First-principles data

Task: estimate the r²SCAN result for O diffusion along the coincidence interface of Mo(110) with Ta-terminated WC-type TaN(0001) (coincidence-site match of 15:14 surface cells, θ = 0.4°, TaN strain 1.4%, -0.7%) (remark: this method missed its lab check; an idealized interface).
Answer: Q along [-111] (formation + migration) 2.21 eV and Q along [1-12] (formation + migration) 1.76 eV

Q: What does ωB97M(2)//PBE0-D3(BJ) give for the gas-phase reaction LiI → Li + I (remark: not checked against measurements)?
A: The enthalpy of bond dissociation at 298 K is 337.5 kJ/mol.

Task: estimate the rev-vdW-DF2 result for SiH2Cl2/NiSi(111) (Ni/Si termination, acac precoverage 1.9 × 10¹⁴ cm⁻²) (1.54 nm² cell, acac: acetylacetonate) (remark: this method missed its lab check on clean surfaces).
Answer: Ead (negative = bound) -0.52 eV

Task: estimate the r²SCAN result for the 10 non-hydroxyl O atoms (those within 4 Å of the defect) at interstitial H (charge +1; as a hydroxyl; nearest metals In at 2.7 Å, In at 2.7 Å, In at 2.7 Å, In at 2.8 Å and In at 2.9 Å) in amorphous In2O3 (remark: not checked against measurements; a learned potential made the glass; without the cell's charged background, about 0.2 eV higher per unit of positive charge).
Answer: initial-state contribution to the mean oxygen 1s binding-energy shift from the same atoms in the absence of the defect 0.11 eV

Task: estimate the PBEsol on HSE06 geometries result for interstitial H next to interstitial H in hexagonal La2O3 [P-3m1] (charge -1, spin 1/2, about C2 symmetry, nucleus: La with 7 O at 2.35 to 2.76 Å, 4.81 Å from the atom with the most spin, mean of 2 alike) (remark: this charge is never the stable one; the isotropic part lacks core polarization).
Answer: ¹³⁹La Fermi contact hyperfine coupling 25.4 MHz and anisotropic HF constant b of ¹³⁹La (defined by A∥ = a + 2b) 4.54 MHz

Task: estimate the HSE06 (relaxed in HSE06) result for molecular O2 at an interstitial site in a-InGaZnO4 with a reduced density of 4.75 g/cm³ (at the edge of a void, where it stays an S = 1 O2 molecule at net charge 0, neither O attached to a metal atom) (remark: a learned potential made the glass; not checked against measurements, and a related check on crystals missed; one site in one model).
Answer: (2−/−) thermodynamic transition level below the conduction band edge 0.18 eV

Q: What does scalar-relativistic r²SCAN give for a single gas-phase pair of neutral Rh and Ag atoms (state: lowest found, ratio: interaction energy / unscreened nuclear repulsion energy) (remark: not checked against measurements)?
A: The φ(r = 0.35 Å) is 0.0961, the φ(r = 0.4 Å) is 0.0753, the φ(r = 0.45 Å) is 0.0605, the φ(r = 0.5 Å) is 0.0497, the φ(r = 0.6 Å) is 0.0340 and the φ(r = 0.7 Å) is 0.0228.

Q: What does ωB97M-V//ωB97X-D3(BJ) give for the gas-phase dissociation AlMe2(acac)⁻ → AlMe2 + acac⁻ (acac: acetylacetonato) (remark: not checked against measurements)?
A: The dissociation energy D_0 is 3.92 eV.

Task: estimate the harmonic transition-state theory on r²SCAN+rVV10//rev-vdW-DF2 result for Cl atom transfer from adsorbed SiBrCl3 to the Si-terminated TaSi2(10-12) surface, leaving SiBrCl2* (remark: the same calculation in rev-vdW-DF2 missed its lab check on barriers).
Answer: log10 of the forward rate coefficient in s⁻¹ at 200 °C 6.7, log10 of the forward rate coefficient in s⁻¹ at 300 °C 7.7, log10 of the forward rate coefficient in s⁻¹ at 400 °C 8.4, log10 kb (s⁻¹ per site, unit coverages) at 300 °C -2.3 and log₁₀ of the surface reaction probability per collision from the gas phase at 300 °C -5.3

Q: What does r²SCAN+rVV10 give for a t-HfO2 (001) slab in vacuum (P42/nmc, 6 cation layers) (indexed with a = 3.6 Å, b = 3.6 Å, c = 5.2 Å, coverage of 2 NH3 per 25 Å² on each surface) (remark: not checked against measurements; it may have no barrier to the lower form; only metastable)?
A: The interlayer relaxation between cation layers 1 and 2 relative to the bulk (numbered from the surface, averaged over both faces) is 0.4 %, the interlayer relaxation between cation layers 2 and 3 relative to the bulk (numbered from the surface, averaged over both faces) is 0.6 % and the interlayer relaxation between cation layers 3 and 4 relative to the bulk (numbered from the surface, averaged over both faces) is 0.4 %.

Task: estimate the RPBE+D4 result for P substituting for Cu at the coincidence interface of Al-terminated θ-CuAl2(001) with two sheets of graphene (one solute per 1.08 nm² of interface, 3:20 surface-cell match, rotation angle 15°, graphene under 3.5% and -0.4% in-plane strain) (remark: not checked against measurements; an idealized interface, with no sites tried inside the graphene; the solute relaxes over 1 Å off that site).
Answer: ΔE_seg for the lowest-energy segregation site, bulk CuAl2 substitutional reference (negative = attractive) -0.51 eV

Q: What does rev-vdW-DF2 give for CF3CHCHC(CF3)O adsorbed on Al-terminated θ-CuAl2(001)?
A: The ΔE_ZPE upon adsorption is -0.02 eV, the net adsorbate charge (Bader partitioning of the electron density) is -2.92 e, the adsorption-induced work function shift Δφ for a surface area of 1.83 nm² per adsorbate is 0.77 eV and the top harmonic vibrational frequency of the adsorbed species is 2967 cm⁻¹.

Q: What does r²SCAN give for an O atom (bonded to 3 In and 1 Ga; 3.63 Å from the defect) at interstitial H (charge +1; as a hydroxyl; nearest metals Ga at 2.4 Å, Ga at 2.5 Å, In at 2.6 Å, In at 2.9 Å and In at 3.1 Å) in amorphous In-Ga oxide (In:Ga = 1:2) (remark: such values missed their lab check; a learned potential made the glass)?
A: The oxygen-17 quadrupolar coupling C_Q is 2.74 MHz and the quadrupole asymmetry parameter η is 0.65.

Task: estimate the optB88-vdW//rev-vdW-DF2 result for the dissociation of adsorbed Mo(NH2)I2 into adsorbed Mo(NH2)I and I on Mo/N-terminated β-Mo2N(001) (remark: the same calculation in rev-vdW-DF2 missed its lab check; the program warned about an electronic state).
Answer: transition-state energy relative to the adsorbed reactant 0.19 eV

Task: estimate the optB86b-vdW result for an antiparallel bilayer of HfSe2 sliding from AbC AcB to AbC BaC stacking (under a vertical pressure of 4 GPa, sites lettered from the bottom, anions in capitals) (remark: not checked against measurements).
Answer: a (fixed at the monolayer value) 3.728 Å, change in electrostatic potential difference across the slab (vacuum above minus vacuum below) -210.0 mV, switchable P_2D (half the absolute change in vertical dipole per area) 0.930 pC/m, 2D elastic coefficient C11 for an individual layer 73.1 N/m and 2D elastic coefficient C12 for an individual layer 13.6 N/m

Task: estimate the r²SCAN+rVV10 result for wurtzite AlN with In on 8.33% of the cation sites ((0001) film at -3% biaxial strain, one quasi-random Al44In4N48 cell).
Answer: volume per cation site 20.54 Å³, unit-cell c/a ratio 1.682, average internal parameter u 0.3728 and mean biaxial stress (tension positive) -15.6 GPa

Q: What does r²SCAN give for a Pt atom (bonded to 9 Pt at 2.75 to 2.85 Å and 1 Zr at 2.77 Å; in the electrode's outer plane) in a stack of Pt/a-ZrO2/Pt junction with (111)-oriented electrodes (remark: one small model of the interface)?
A: The ground-state atoms-in-molecules (AIM) charge on Pt is -0.32 e.

Q: What does r²SCAN + harmonic transition-state theory give for a Si_3≡Si• defect near the interface of the HfO2/SiO2/Si(001) stack (0.6 Å into the Si from interface 4, the lower (001) face of Si against SiO2, total charge 0, reaction: Si-H → H in one of that atom's back bonds) (remark: one path at one site in one model; only H's modes are counted; no tunnelling; the same calculation in HSE06 missed its lab check)?
A: The kf,H/kf,D at 125 °C is 1.8, the kf,H/kf,D at 400 °C is 1.6, the reverse H/D kinetic isotope effect at 125 °C is 1.3 and the reverse H/D kinetic isotope effect at 400 °C is 1.3.

Q: What does LDA on r²SCAN+rVV10 geometries give for Zr-for-Hf substitution at the (100)-plane 180° ferroelectric domain wall in o-phase (Pca2_1) HfO2 (defect of charge 0 at (0.5, 0, 0.5) in paraelectric parent coordinates, one per 51 Å² of wall, tetragonal pattern unreversed, polar layers unshifted) (remark: not checked against measurements)?
A: The absolute domain-to-domain energy difference of the defect is 0.001 eV.

Q: What does HSE06 at r²SCAN's lattice give for the C self-interstitial in 4H-SiC (4H polytype, charge -1, Cs symmetry, local vibrational mode: the 3rd highest of 4, mostly of atoms other than the defect's C)?
A: The mode frequency (harmonic) is 1030 cm⁻¹.

Task: estimate the HSE06 on r²SCAN geometries result for a Zn atom (bonded to 4 O at 1.94 to 2.00 Å) in amorphous In-Ga-Zn oxide (In:Ga:Zn = 2:1:1) (defect-free, quenched sample 1) (remark: such values missed their lab check; a learned potential made the glass).
Answer: ⁶⁷Zn quadrupolar coupling constant C_Q 17.5 MHz

Q: What does r²SCAN+rVV10 give for a 6-atom Mo cluster on monolayer MoS2 (lowest form found, unreacted with the surface) (remark: this method missed its lab check; rests on an intact structure that is metastable against reacting with the surface)?
A: The adatom detachment energy (one atom, final state an isolated adatom) is 3.50 eV and the binding energy relative to separate adsorbed clusters of 4 and 2 atoms (positive if bound) is 4.62 eV.

Q: What does transition-state theory on optB88-vdW//r²SCAN+rVV10 give for the reaction Ru(dmbd)(CO)3 → C9H9O3Ru* + H* (by C-H scission; Ru(dmbd)(CO)3 = tricarbonyl(2,3-dimethylbutadiene)ruthenium) at a full inhibitor layer of butylphosphonic acid (bound by BuPO3H2 → PC4H10O3* + ½ H2; 5.7 per nm²) on Ru(0001) (clean surface) (supercell area 1.57 nm², p_gas = 10 Pa) (remark: not checked against measurements; a structure isn't fully relaxed; a surface atom is drawn up, over an unknown barrier; from a constrained structure, not a true saddle; the final products' energy is unknown; the reference layer relaxed to a lower form; with estimated vibrations)?
A: The base-10 logarithm of the per-site net rate in s⁻¹ at 150 °C, assuming no competing reactions is -87.5, the base-10 logarithm of the per-site net rate in s⁻¹ at 250 °C, assuming no competing reactions is -71.3 and the base-10 logarithm of the per-site net rate in s⁻¹ at 350 °C, assuming no competing reactions is -60.3.

Q: What does LAK on r²SCAN geometries give for the metal atom (of those within 4 Å) whose 1s level changes most at interstitial H (charge +1) in amorphous In-Ga-Zn-O (In:Ga:Zn = 1:2:1) (remark: such values missed their lab check; a learned potential made the glass; some sites include a lasting rearrangement of the glass)?
A: The ⁶⁷Zn nuclear quadrupole coupling constant C_Q (mean absolute value, 5 sites with Zn in that position) is 24.1 MHz, the smallest absolute ⁶⁷Zn quadrupole coupling constant C_Q among 5 sites occupied by Zn is 18.5 MHz, the unsigned ⁶⁷Zn QCC (C_Q), max. over 5 Zn sites is 30.5 MHz, the 1σ variation over 5 Zn sites in the unsigned ⁶⁷Zn NMR quadrupolar coupling C_Q is 5.2 MHz, the mean abs(C_Q) of ⁷¹Ga for 5 sites with Ga as that atom is 19.1 MHz and the smallest magnitude of the ⁷¹Ga quadrupole coupling constant C_Q over 5 sites where the metal is Ga is 11.9 MHz.

Q: What does LAK on r²SCAN geometries give for an O atom (bonded to 3 Ga; 3.17 Å from the defect) at an O vacancy holding one H (charge +1; as H on metal; the missing O was bonded to 3 Ga; nearest metals Ga at 1.7 Å, Ga at 2.0 Å, Ga at 2.0 Å, Ga at 2.9 Å and Ga at 3.1 Å) in amorphous Ga2O3 (remark: such values missed their lab check; a learned potential made the glass)?
A: The oxygen-17 quadrupolar coupling C_Q is 4.90 MHz.

Q: What does r²SCAN+rVV10 give for the reaction Hf-N-H* + SiH2Cl2 → Hf-N-SiH2Cl* + HCl (next cycle's ligand exchange; following N-H* + HfCl4 → N-HfCl3* + HCl and then N-HfCl3* + NH3 → N-HfCl2(NH2)* + HCl and then N-HfCl2(NH2)* + NH3 → N-HfCl(NH2)2* + HCl and then N-HfCl(NH2)2* + NH3 → N-Hf(NH2)3* + HCl; the grafted Hf is bonded to one N and two NH2 of the surface) on (0001) surface of β-Si3N4 covered by 6.0 NH2 and 6.0 NH per nm² (A = 1.50 nm² per surface cell)?
A: The zero-point correction to E_ads before reaction is 0.07 eV.

Task: estimate the r²SCAN+rVV10 result for Ru single atom on pristine 1H-phase MoTe2 monolayer, free-standing (at the relaxed adatom position).
Answer: Ru Bader charge -0.09 e, μ_Ru (Hirshfeld) 1.34 Bohr magnetons, net magnetic moment (spin) 2 Bohr magnetons, shortest Ru-Te distance 2.50 Å and shortest Ru-Mo distance 2.84 Å

Q: What does HSE give for Ag2CaGe2 [I4/mmm] (DFT-r2SCAN optimised crystal structure)?
A: The ρ₀λ product along a (constant mean free path approximation) is 18.6 ×10⁻¹⁶ Ω m², the ρ₀λ product along c (constant mean free path approximation) is 12.1 ×10⁻¹⁶ Ω m² and the constant-mean-free-path ρλ (harmonic mean over the three principal axes) is 15.7 ×10⁻¹⁶ Ω m².

Task: estimate the r²SCAN+rVV10 result for rock salt Al0.75Sc0.25N with Y on 8.33% of the cation sites (stress-free, one quasi-random Al32Sc12Y4N48 cell) (remark: this method missed its lab check).
Answer: energy difference from the wurtzite phase, E − E_wurtzite 184.1 meV per formula unit

Task: estimate the r²SCAN result for substitutional Cl on the Sc site at the Σ5 (210)[001] symmetric tilt grain boundary in L1₂-ordered Al3Sc (1 solute atom per 1.12 nm²) (remark: not checked against measurements; the solute relaxes over 1 Å off that site).
Answer: ΔE_seg for the lowest-energy segregation site, bulk Al3Sc substitutional reference (negative = attractive) -1.32 eV

Q: What does r²SCAN+rVV10 give for a free-standing (110)-oriented anatase TiO2 film (I41/amd, 13 cation layers thick) (no adsorbates) (remark: not checked against measurements)?
A: The mean cation Bader charge QB in cation layer 1 from the surface, averaged over the upper and lower faces is 2.21 e, the mean cation Bader charge QB in cation layer 2 from the surface, averaged over the upper and lower faces is 2.28 e, the mean cation Bader charge QB in cation layer 3 from the surface, averaged over the upper and lower faces is 2.35 e, the mean cation Bader charge QB in cation layer 4 from the surface, averaged over the upper and lower faces is 2.35 e, the mean cation Bader charge QB in cation layer 5 from the surface, averaged over the upper and lower faces is 2.36 e and the mean cation Bader charge QB in cation layer 6 from the surface, averaged over the upper and lower faces is 2.35 e.

Task: estimate the harmonic transition-state theory on RPBE//rev-vdW-DF2 result for the reaction Al(CH3)2BrCl* → Al(CH3)BrCl* + CH3* on Al-terminated Al3Ta(110) (remark: only an estimate, as no saddle converged).
Answer: log10 of the forward rate coefficient in s⁻¹ at 200 °C -0.3, log10 of the forward rate coefficient in s⁻¹ at 300 °C 1.8, log10 of the forward rate coefficient in s⁻¹ at 400 °C 3.3 and log10 kb (s⁻¹ per site, unit coverages) at 300 °C -1.2